formula; symmetry; system; method; remark; result
monoclinic SnGeSSe3; P21/m, #11; -; LDA; -; calculated gap between the highest occupied and lowest unoccupied levels 0.052 eV
trigonal Rh2CoAl; P3m1, #156; -; MACE-MPA-0 (machine-learned potential); -; "GH 82.43 GPa; E_VRH 214.6 GPa; stiffness matrix element C11 299.6 GPa; stiffness matrix element C12 123.6 GPa; stiffness matrix element C13 108.7 GPa; stiffness matrix element C33 345.8 GPa"
UO2F2; R-3m; sheet, 3 layers; rVV10; -; ionisation energy 9.03 eV
CuAlTe2; Pm; sheet, 1 layer; PET-MAD-S 1.6+D3(BJ) (machine-learned potential); -; energy of cleavage 0.28 J/m²
orthorhombic SrAg2GeS4(001) slab; I222, #23; 11.4-Å-thick slab; GGA-PBEsol; -; surface energy 0.36 J/m²
BeCd3Zn2Te6; P1; neutral Zn vacancy (site 2 of 2), 24-atom cell; HSE; -; "calculated largest spacing between adjacent energy levels near the Fermi level 1.988 eV; calculated gap between the highest occupied and lowest unoccupied levels 0.000 eV"
monoclinic AgNCO; P21/m, #11; As atom occupying an Ag lattice site, substituted fraction x = 1/8; DD-PBE0; -; "calculated gap between the highest occupied and lowest unoccupied levels 2.544 eV; M_tot per cell 2 μB; highest spin magnetic moment among all atomic sites 0.656 μB"
trigonal Li2UBr6; P-31c, #163; 2D form, 1 monolayer; r2SCAN+D3(BJ); not the ground state; ionisation energy 6.26 eV
InGa2AlAs4; Amm2; -; HSE; -; "calculated largest spacing between adjacent energy levels near the Fermi level 1.236 eV; calculated gap between the highest occupied and lowest unoccupied levels 1.236 eV"
orthorhombic MgHg2Zn2Te5(100) slab; Imm2, #44; 8.9-Å-thick slab; HISS; doubtful: it includes the strain energy of another functional's geometry; surface energy 0.24 J/m²
Y2Pd2Al; P4/mbm; -; r²SCAN; -; "lattice constant a 7.482 Å; lattice constant c 3.773 Å"
rhombohedral CaLa2CoO6; R-3, #148; neutral F interstitial defect, calculated in a cell of 30 atoms; HSE; -; "M_tot per cell 2 μB; highest spin magnetic moment among all atomic sites 1.022 μB"